At the r2SCAN+D3(BJ) level, A7 phosphorus (#166) (-3% biaxial strain in the (0001) plane, other dimensions held) shows a density of states within about 0.2 eV of the Fermi energy of 0.188 states/eV per atom, a mean magnitude of the group velocity on the Fermi surface of 7.427 10⁵ m/s, a strain energy E_s of 23.88 meV/atom and a ⟨σ_∥⟩ (tension positive) of -8.664 GPa.
According to HSE06, orthorhombic Li₂AgSb (#38) (on the lattice of In2AgSb) has a density of states within about 0.2 eV of the Fermi energy of 0.182 states/eV per atom and a mean magnitude of the group velocity on the Fermi surface of 5.549 10⁵ m/s.
According to r2SCAN, tetragonal TiAg (#123) has a density of states within about 0.2 eV of the Fermi energy of 1.224 states/eV per atom, a mean magnitude of the group velocity on the Fermi surface of 3.920 10⁵ m/s, an elastic stiffness c11 of 127.8 GPa, an elastic stiffness c12 of 134.7 GPa, an elastic stiffness c13 of 98.12 GPa and an elastic stiffness c33 of 179.4 GPa.
According to PBEsol, tetragonal ZrPd₅Ga (#123) (-2% uniaxial strain along [001]) has a density of states within about 0.2 eV of the Fermi energy of 0.170 states/eV per atom and a uniaxial tensile stress (negative in compression) of -2.749 GPa.